Computed values

According to r2SCAN+rVV10, FeP$_{3}$N$_{6}$ (space group No. 72) has a formation energy from the elements of -0.45 eV atom⁻¹. According to GW (G₀W₀@r2SCAN), VSi$_{19}$CN$_{29}$H$_{10}$ (space group No. 1) (start: r²SCAN) has a computed band gap of 2.22 eV. According to r2SCAN+U, HfMoO4 (space group P4/mmm) has an average volume per atom of 10.4 Å³ per atom. According to r2SCAN, TiVRu$_{4}$Ge$_{2}$ (space group No. 166) has an average volume per atom of 13.6 Å³ per atom. According to r2SCAN+U, SrFe5OsO11 (space group P63mc) has a bulk modulus K of 134 GPa. At the r2SCAN+rVV10 level, TiSe$_{2}$ (space group No. 160) shows a mass density of 5.16 g cm⁻³, an E$_{hull}$ (compound itself excluded from the hull) of 46 meV atom⁻¹, a cohesion energy of 4.70 eV atom⁻¹ and a total DOS at the Fermi energy of 0.26 per eV per atom. When TiSe2 (P-3m1) is measured, the cohesive energy is 4.49 eV per atom (heats of formation). When TiSe2 (hexagonal, P-3m1) is measured, the density is 5.26 g/cm³. According to G₀W₀@HSE06 with spin-orbit coupling, NaMgHgSbTe (space group No. 156) (start: HSE06) has an energy margin of the class assignment at the G0W0 level of 0.06 eV. According to r2SCAN, Lu$_{2}$MoO$_{5}$ (space group No. 2) has a computed E$_{g}$^dir of 0.40 eV. According to PBEsol, FePtSi$_{2}$ (space group No. 31) has a bulk modulus K of 207 GPa. According to r2SCAN, Mn$_{3}$SiC (space group No. 63) has a mass density of 6.24 g cm⁻³, an E$_{hull}$ (compound itself excluded from the hull) of -1 meV atom⁻¹, a cohesion energy of 4.63 eV atom⁻¹ and a total DOS at the Fermi energy of 0.35 per eV per atom. According to r2SCAN, InZr3N5 (space group Cm) has a formation energy from the elements of -1.34 eV atom⁻¹. At the r2SCAN level, Ru$_{4}$GeAs$_{3}$ (space group No. 146) shows a formation energy from the elements of -0.15 eV atom⁻¹.